| Compound | System | Method | Remark | F 1s binding energy (referenced to the vacuum level of the adsorbate-free surface, calibrated to one measured line) [eV] |
|---|---|---|---|---|
| fluorinated wurtzite ZnO(10-10), with 11.9 F per nm² | F atom (bonded to Mo, and to 2 Zn of the surface) of intact adsorbed MoF6, coverage 0.75 per nm² | HSE06 ΔSCF on r2SCAN+rVV10 geometries | its lab check passed, but had no case like this; the surface is metastable, as it has a lower form; partly dissociated, with a bond stretched by over 18%; at best metastable, as a reacted form is lower; a bond of the surface opens | 692.36 |